Computed values

## solid Cu(hfac)2(C5H6N2) (C5H6N2 has SMILES Cc1ccncn1), molecular crystal, space group I41/a, 8 formula units per primitive cell
rev-vdW-DF2 results
d_avg(Cu–O): 2.074 angstrom
d_avg(Cu–N): 2.008 angstrom
shortest O···H contact between neighbouring molecules: 2.38 angstrom
closest intermolecular H···H contact: 2.15 angstrom
shortest F···C contact between neighbouring molecules: 2.98 angstrom
shortest Cu···N contact between neighbouring molecules: 2.51 angstrom